MgScV₂N (space group P4/mmm, no. 123) by optB88-vdW => volume 14.3 Å³/atom